Computed values

SCAN0 predicts that Ag2AlGaS4 (P2221) (2 + 2 superlattice) has a calculated band gap E$_{g}$ of 3.60 eV.